ZrWNb₂ (space group Fm3̄m) by rSCAN -> density of states within about 0.2 eV of the Fermi level 1.344 states/eV per atom, mean Fermi velocity 4.957 10⁵ m/s
Ga3AlP4 (space group P-4m2), +0.75% biaxial strain in the (001) plane by SevenNet-0 (machine-learned potential) -> volume 21.0 Å³ per atom
barium fluorosilicate (space group R3̄m), +3% strain along [0001], no Poisson relaxation by PBEsol (remark: without LO-TO splitting) -> highest zone-center phonon frequency 690 cm⁻¹
AgInGa₄Te₄Se₄ (space group P4̄2m) by PBEsol -> mean electron effective mass 0.07 electron masses
InAl₃PSb₃ (space group R3m) by LDA -> calculated band gap 0.33 eV
LiBeP (space group R3̄m) by PET-OMAD-S (machine-learned potential) -> shear modulus (Hill average) 55.78 GPa, Young's modulus (Hill average) 131.2 GPa, elastic constant C11 163.8 GPa, elastic constant C12 33.54 GPa, elastic constant C13 26.11 GPa, elastic constant C33 117.8 GPa
MgCd2S3 (space group P-3m1) by r2SCAN+D3(BJ) -> lowest optical phonon at the zone centre (negative if imaginary) 80.94 cm⁻¹, mean electronic relative permittivity 6.651, long-wavelength refractive index (mean over directions) 2.579, birefringence (extraordinary less ordinary index) -0.008
MoAgNi₂ (space group Pmm2), keeping the MoRuNi₂ lattice by revTPSS -> density of states within about 0.2 eV of the Fermi level 1.113 states/eV per atom, mean Fermi velocity 2.245 10⁵ m/s
Sr₂CdSe₂F₂ (space group P4̄m2), keeping the Ba₂CdSe₂F₂ lattice by LDA -> calculated band gap 1.47 eV
CdAl2O4 (space group P-42m) by PBEsol -> bulk modulus 108 GPa
SnPb5C2 (space group I-4) by PET-OMat-S (machine-learned potential) -> highest zone-centre vibration of the computed cell 386.1 cm⁻¹
aluminium arsenate (space group F4̄3m) by HSE06 (remark: doubtful; without LO-TO splitting) -> highest zone-center phonon frequency 1119 cm⁻¹